a-InGaZnO₄ obtained at a quenching rate of 3 K ps⁻¹, O atom (bonded to 2 In and 1 Ga; 3.33 Å from the defect) at interstitial H (charge +1; as a hydroxyl; nearest metals Zn at 2.4 Å, Zn at 2.5 Å, In at 2.6 Å, In at 2.8 Å and Ga at 3.3 Å)
functional: r²SCAN
remark: such values missed their lab check; a learned potential made the glass
NQCC C_Q for ¹⁷O: 5.54 MHz
EFG tensor asymmetry: 0.35